DFT results

We ran r2SCAN meta-GGA on heavily doped β-Ga₂O₃ (C2/m) in which As occupies 1.67% of the Ga positions (N_As = 6.3×10²⁰ cm⁻³) (periodic array of neutral dopants, site beside 6 O, at the undoped r2SCAN lattice, site symmetry m) (remark: not checked against measurements; another form is close in energy, and other methods may prefer it) and found that its free-cell lattice strain along a is 0.293 %, its relaxed-cell strain along b is 0.157 %, its relaxed-cell strain normal to the ab plane is 0.106 %, its relative change in lattice parameter per unit dopant concentration is 2.92 Å3 and its calculated Eg(strained) − Eg(unstrained) for the dopant-induced lattice strain alone is -0.043 eV.

When MgZnO₂ in space group Pmc2₁ doped to 2.6×10²¹ cm⁻³ with Cl on the O sublattice (6.25% of sites) (ordered alloy, periodic array of neutral dopants, site beside 2 Mg and 2 Zn, at the undoped r2SCAN lattice, site symmetry m) is calculated with r2SCAN meta-GGA (remark: not checked against measurements; another form is close in energy, and other methods may prefer it), the free-cell lattice strain along a is 1.500 %, the relaxed-cell strain along b is 1.758 %, the c-axis strain εc for an unconstrained cell is 1.420 %, the relative change in lattice parameter per unit dopant concentration is 5.89 Å3 and the calculated Eg(strained) − Eg(unstrained) for the dopant-induced lattice strain alone is -0.148 eV.